LAK on r2SCAN geometries predicts that an O atom (bonded to 1 In, 1 Ga and 1 Zn; 3.40 Å from the defect) at an O vacancy holding one H (charge +1; as H on metal; the missing O was bonded to 2 In and 2 Ga; nearest metals Ga at 1.9 Å, In at 2.3 Å, Ga at 2.5 Å, In at 2.8 Å and Ga at 3.6 Å) in In-Ga-Zn oxide (amorphous, 2:3:1 metal atomic ratio) (remark: such values missed their lab check; a learned potential made the glass) has a quadrupole coupling C_Q of ¹⁷O of 4.29 MHz. hybrid DFT (HSE06) predicts that the Si_Zr-Nb_Zr complex in monoclinic ZrO₂ (P2₁/c) (charge 0, spin 1/2, about C1 symmetry, nucleus: Nb with 7 O at 2.00 to 2.51 Å, part of the defect and with the most spin) (remark: not checked against measurements) has a quadrupole coupling eQVzz/h of ⁹³Nb of 102 MHz and a field-gradient asymmetry η of 0.78. HSE06+D3(BJ)//r2SCAN+rVV10 gives Pt_4 supported on β-Si₃N₄ (101̄0) with 4.5 NH₂ per nm² and 4.5 NH per nm² (lowest form found, unreacted with the surface) (remark: the same calculation in r2SCAN+rVV10 missed its lab check; an atom lies within the surface; rests on an intact structure that is metastable against reacting with the surface; the flat form isn't level) a binding energy per atom against isolated adatoms (positive if bound) of 1.08 eV. ωB97X-D3(BJ) predicts that the TS for gas-phase activation of CH₄ by Ru(PF₃)₄ via oxidative addition to form RuH(CH₃)(PF₃)₄ (singlet path) has a magnitude of the imaginary frequency of 987 cm-1 and a total Hirshfeld charge on the first reactant's atoms of 0.03 e. hybrid DFT (HSE06) predicts that a Ga atom (bonded to 1 H at 1.68 Å and 3 N at 1.91 to 1.93 Å; bonded to the added H; 0.9 Å into the GaN from the interface at the Ga face (0001) of GaN) at an N vacancy with added H (charge 0; 0.9 Å into the GaN from the interface at the Ga face (0001) of GaN) in a stack of pseudomorphic Al0.25Ga0.75N on GaN(0001) (remark: one small model of the interface; the alloy is an ordered stand-in) has an intrinsic-atomic-orbital (IAO) charge of Ga (ground state) of 0.79 e. r2SCAN on HSE06 geometries gives the V_Al-Be_Al complex in wurtzite AlN (P6₃mc) (charge -1, spin 3/2, about Cs symmetry, nucleus: Al with 4 N at 1.87 to 1.91 Å, 1.87 Å from the atom with the most spin, mean of 2 alike) (remark: a state with opposed spins is lower; the ground state is unsure; the isotropic part lacks core polarization) an isotropic ²⁷Al hyperfine coupling a of -10.6 MHz and an axial ²⁷Al hyperfine coupling b (A∥ = a + 2b) of 0.25 MHz. harmonic transition-state theory on optB88-vdW//rev-vdW-DF2 predicts that the reaction HCOOH* → CHOH* + O* on Ir(211) precovered with 1.6 (MeCp) per nm² (1.82 nm² cell) (remark: the same calculation in rev-vdW-DF2 missed its lab check on clean surfaces' barriers) has a log10 of the forward rate constant in s⁻¹ (200 °C) of 6.7, a log10 of the forward rate constant in s⁻¹ (300 °C) of 7.7, a log10 of the forward rate constant in s⁻¹ (400 °C) of 8.4 and a log10 of the backward rate constant in s⁻¹ (300 °C, per site at unit coverages) of 2.3. r2SCAN on HSE06 geometries gives the V_La-Hf_La complex in hexagonal La₂O₃ (charge +1, spin 1/2, about C1 symmetry, nucleus: La with 8 O at 2.29 to 2.95 Å, 2.79 Å from the atom with the most spin) (remark: a lower, rearranged state exists; the isotropic part lacks core polarization) an isotropic ¹³⁹La hyperfine coupling a of -8.91 MHz and an axial ¹³⁹La hyperfine coupling b (A∥ = a + 2b) of 3.00 MHz. DFT-PBEsol gives the band of the antisymmetric C-H stretch of CH3 bonded to Si (2 modes per cell) at the reacting site after the step SiHMe3 → SiMe3* + H* on Ru(0001) (clean) (1.0 nm² cell) (remark: not checked against measurements; the product may have lower forms) an infrared intensity (per cell, field normal to the surface) of 1.7 km/mol. r2SCAN ΔSCF on r2SCAN+rVV10 geometries predicts that a C atom (in CH3; bonded to 3 H, and to Ge of the surface) of the adsorbed product of the step AlMe3 → AlMe2* + Me* on p(2×2) asymmetric-dimer reconstruction of clean Ge(100) (coverage 0.78 per nm²) (remark: its lab check passed, but had no case like this; the product may have lower forms) has a core-level C 1s binding energy (from the vacuum level of the adsorbate-free surface, calibrated to one measured line) of 288.58 eV. DFT (r2SCAN) gives an O atom (bonded to 3 In; 2.79 Å from the defect) at two interstitial H from a split H2 (charge 0; as one H on metal and a hydroxyl; the metals nearest to either H are Zn at 1.7 Å, Zn at 2.0 Å, In at 2.5 Å, In at 2.6 Å and In at 2.6 Å) in In-Ga-Zn oxide (amorphous, 5:1:3 metal atomic ratio) (remark: such values missed their lab check; a learned potential made the glass) a quadrupole coupling C_Q of ¹⁷O of 5.12 MHz and a field-gradient asymmetry η of 0.51. hybrid DFT (HSE06) predicts that V_O near the interface of orthorhombic HfO₂ with its (100) face on amorphous SiO₂ (5.9 Å into the amorphous SiO2 from interface 2, at a site bonded to 2 Si) (remark: one site in one model; shallow levels aren't counted) has a stable charge with the Fermi level at the VBM of orthorhombic HfO2 of 2 e and a stable charge with the Fermi level at the CBM of orthorhombic HfO2 of 0.00 e. DD-PBE0 on HSE06 geometries predicts that the Hᵢ-Ca_Hf complex in monoclinic HfO₂ (charge 0, spin 1/2, about C1 symmetry, nucleus: Hf with 7 O at 2.04 to 2.24 Å, 3.45 Å from the atom with the most spin, mean of 2 alike) (remark: this charge is never the stable one) has a net spin on the atom (in its Voronoi cell) of -0.003 electrons. RPBE on r2SCAN geometries predicts that bismuth diffusion by exchange with a vacancy in NbSi₂ (P6₂22) (on Si's site, paired with a vacancy of Si) (remark: the same calculation in r2SCAN missed its lab check) has an activation energy of diffusion at a fixed vacancy concentration of 0.38 eV. harmonic transition-state theory on r2SCAN+rVV10//rev-vdW-DF2 gives the reaction Ni(CH2CHCH2)(Cp)* → Ni(cyclo[CCHCHCHCH])(CH2CHCH2)* + H* on Ni/Si-terminated NiSi(111) precovered with 7.8 Ni per nm² (1.16 nm² cell) (remark: the same calculation in rev-vdW-DF2 missed its lab check on clean surfaces' barriers; an adsorbed state may be short-lived; may be too fast, as any rise to the separated fragments isn't counted) a log10 of the forward rate constant in s⁻¹ (200 °C) of 5.9, a log10 of the forward rate constant in s⁻¹ (300 °C) of 7.1 and a log10 of the forward rate constant in s⁻¹ (400 °C) of 8.0. hybrid DFT (HSE06) gives polar orthorhombic (Pca21) HfO₂ with Y on 9.38% of the cation sites and V on 9.38% of the cation sites (stress-free, one quasi-random Hf26Y3V3O64 cell, single domain, axis 1 the long one and 3 along the polarization as counted from fluorite) (remark: not checked against measurements; the polar phase is strongly distorted) a piezoelectric constant e33 of -1.84 C/m², a piezoelectric constant e31 of -3.39 C/m², a piezoelectric constant e32 of -2.01 C/m², a piezoelectric constant e15 of -1.01 C/m² and a piezoelectric constant e24 of 0.44 C/m². optB88-vdW//rev-vdW-DF2 predicts that MoCl₅* → MoCl₄* + Cl* on Mo(321) already carrying 10.8 × 10¹⁴ NH/cm² (1.11 nm² cell) (remark: the same calculation in rev-vdW-DF2 missed its lab check on clean surfaces' barriers; the saddle has no imaginary mode on a rigid slab; the layer rearranges into a higher form than its reference, and a lower one may exist; the clean surface's value is doubtful) has an energy of the transition state less that on the clean surface, both relative to the gas of 3.52 eV. DFT-PBEsol gives a triangular Co island of 10 atoms on the (0001) surface of Co (P6₃/mmc) (unreconstructed, one layer high on the crystal's own sites, 6×6 cell, bounded by B steps (triangular microfacets)) a work function of 4.57 eV. optB88-vdW//rev-vdW-DF2 predicts that the reaction Mo((CH3)3CN)2(N(CH3)2)2* → Mo((CH3)3CN)(N(CH3)2)2* + (CH3)3CN* on Si-terminated Mo3Si(110) (remark: this method puts whole depositions too far uphill) has a reaction energy (each species adsorbed separately) of -0.58 eV. DFT-PBEsol predicts that (Ga + Sb)-doped rutile TiO₂ (16-f.u. cell, Ti sites substituted with 1 Ga and 1 Sb) (lowest arrangement found, stress-free, space group Fmm2, the ideal rutile cell's axes a ≤ b, single domain at 0 K and fixed strain) (remark: the same calculation in r2SCAN+rVV10 missed its lab check; a very soft mode makes the permittivity uncertain along one axis; functionals disagree over twofold along one direction; the cell is polar, so this may be a frozen ferroelectric's response; its symmetry isn't settled; undoped rutile TiO2 comes out much too soft) has a lowest principal static permittivity of 1000, a middle principal static permittivity of 1650 and a highest principal static permittivity of 2990. hybrid DFT (HSE06) gives interstitial H near the HfSiO₄/Si(001) interface (3.7 Å into the Si from interface 1, the upper (001) face of Si against HfSiO4, bonded to 2 Si at charge +1, bonded to 1 Si at charge -1) (remark: one site in one model; this method missed its lab check) an isotropic Si-29 hyperfine coupling of the atom with the most spin (charge state 0) of -124.8 MHz. HISS predicts that a missing In atom near the Al₂O₃/InP(001) interface, In-terminated on the InP side (6.5 Å into the InP from interface 1, the upper cation-terminated (001) face of InP against Al2O3, at a site bonded to 4 P, Fermi level at the VBM of InP, against tetragonal In) (remark: one site in one model; a hybrid's energy for a metal is a doubtful reference; not checked against measurements) has a formation energy (charge -2) of 6.78 eV and a formation energy (charge -3) of 8.11 eV. r2SCAN on HSE06 geometries gives the Hᵢ-Y_Hf complex in HfZrO₄ (Pc) (polar orthorhombic phase, Hf and Zr in alternate (001) planes, charge +1, spin 1/2, about C1 symmetry, nucleus: Zr with 7 O at 2.06 to 2.24 Å, 2.16 Å from the atom with the most spin) (remark: the isotropic part lacks core polarization; in a test radical the isotropic part was over 25% off the all-electron value) an axial ⁹¹Zr hyperfine coupling b (A∥ = a + 2b) of -0.49 MHz. r2SCAN ΔSCF on r2SCAN+rVV10 geometries gives a C atom (in C4H10O2Si; bonded to 2 H, O and C; one of 2 alike) of the adsorbed product of the step O-H* + O-Si(OEt)3* → (O)2Si(OEt)2* + EtOH (earlier: Si(OEt)4 binds at O-H and loses OEt as EtOH) on hydroxylated α-Al2O3(0001), with 15.3 bridging OH per nm² (coverage 0.73 per nm²) (remark: not checked against measurements; the product may have lower forms) a core-level C 1s binding-energy shift (relative to C bonded to 2 H, O and C in gaseous Si(OEt)4) of -0.86 eV, an initial-state part of the C 1s shift (relative to C bonded to 2 H, O and C in gaseous Si(OEt)4) of -0.07 eV and a final-state (screening) part of the C 1s shift (relative to C bonded to 2 H, O and C in gaseous Si(OEt)4) of -0.79 eV. DFT (r2SCAN) gives an O vacancy holding one H (charge 0; as H on metal; the missing O was bonded to 1 In and 2 Ga; nearest metals Ga at 1.8 Å, Ga at 1.9 Å, In at 2.5 Å, In at 3.3 Å and Ga at 3.4 Å) in amorphous In-Ga oxide (In:Ga = 1:2) (remark: not checked against measurements; a learned potential made the glass; this form is never the stable one in HSE06) a standard deviation of the whole ESR pattern from In, Ga and H hyperfine splittings of 115.2 mT, a standard deviation of the whole ESR pattern from In, Ga and H hyperfine splittings (without the nucleus that adds most) of 70.6 mT and a participation ratio of the spin (as a share of a cell of about 180 atoms) of 0.041. RPBE//r2SCAN+rVV10 predicts that the etch step (*Si)Si(OH)3 + H2O(g) → *SiH + Si(OH)4(g) (H2O breaking the last Si-Si back bond; once the site has reacted with 2 H2O) on Si0.5Ge0.5(100)-(2×1), with one H on each dimer atom (at the Si that starts bonded to O at 1.63, O at 1.64, O at 1.64 and Si at 2.35 Å, whose 2.35 Å bond breaks, 1.22 nm² cell) (remark: not checked against measurements; one random arrangement of the alloy) has an adsorption energy before reaction (negative if bound) of -0.19 eV. hybrid DFT (HSE06) gives Cu on B's site in cubic BAs (F-43m) (in its lowest form at each charge) (remark: not checked against measurements) a transition level above valence band (-1/-2) of 1.00 eV, a pressure coefficient of the transition level's height above the valence band (-1/-2) of 1 meV/GPa and a pressure coefficient of the transition level's depth below the conduction band (-1/-2) of -7 meV/GPa. G0W0@ωB97X-D3(BJ)//ωB97X-D3(BJ) predicts that gaseous ZrCl3(NHMe) (name: trichloro(methylamido)zirconium) (remark: not checked against measurements) has a binding energy of occupied level 7 (counted from the highest, with levels of like energy grouped) of 13.3 eV, a binding energy of occupied level 8 (counted from the highest, with levels of like energy grouped) of 15.1 eV, a binding energy of occupied level 9 (counted from the highest, with levels of like energy grouped) of 15.7 eV, a binding energy of occupied level 10 (counted from the highest, with levels of like energy grouped) of 17.0 eV, a binding energy of occupied level 11 (counted from the highest, with levels of like energy grouped) of 22.3 eV and a binding energy of occupied level 12 (counted from the highest, with levels of like energy grouped) of 24.3 eV. PBEsol ΔSCF on r2SCAN+rVV10 geometries gives a C atom (in C4H10In; bonded to 3 H and C; one of 2 alike) of the adsorbed product of the step O-H* + InEt3 → O-InEt2* + C2H6 on hydroxylated wurtzite ZnO(0001), with 5.6 bridging OH per nm² (coverage 0.92 per nm²) (remark: its lab check passed, but had no case like this; the slab has an unscreened polarization field; the slab's own field lowers the top's lines by roughly 0.2 eV against the substrate's; the product may have lower forms) a core-level C 1s binding energy (from the vacuum level of the adsorbate-free surface, calibrated to one measured line) of 288.11 eV. PBEsol on r2SCAN geometries gives beryllium diffusion by exchange with a vacancy in Au (Fm3̄m) (on Au's site, paired with a vacancy of Au) (remark: not checked against measurements) a migration barrier (in all three dimensions) of 0.20 eV, a top of the highest hop in which the guest moves (above the lowest guest-vacancy pair) of 0.20 eV and a solute-vacancy binding energy (positive if they attract) of 0.10 eV. DFT-PBEsol gives wurtzite ZnO with Ca on 50% of the cation sites (stress-free, one quasi-random Zn24Ca24O48 cell) (remark: not checked against measurements) a longitudinal sound speed along c at open circuit of 5.69 km/s. DFT (LDA) gives tetragonal HfO₂:Sr,W (P42/nmc, 3.12% Sr and 3.12% W relative to all cations) (stress-free, one quasi-random Hf30SrWO64 cell) (remark: not checked against measurements; the tetragonal cell is distorted, and is tetragonal only on average) a shortest edge of the pseudocubic cell of 5.039 Å, a middle edge of the pseudocubic cell of 5.048 Å and a longest edge of the pseudocubic cell of 5.093 Å.